DFT results

r2SCAN+rVV10 on r2SCAN geometries run on molybdenum (Im-3m, no. 229), decohesion at a (100) layer of chromium atoms substituting for molybdenum, 1 Cr per 4 primitive in-plane unit cells (planar density 2.52 × 10¹⁴ cm⁻²), electrically neutral cell, fracture plane between layers initially 1.58 Å apart (remark: not checked against measurements; r2SCAN probably overstates the clean faces' magnetism) finished: change in the work of rigid separation from the pure host value, per chromium atom = -1.35 eV, σ_max of the rigid traction–separation curve (estimated at the r²SCAN peak position) = 42.0 GPa, relative change in peak traction compared with the pure crystal, estimated at the r2SCAN peak opening = -5.9 %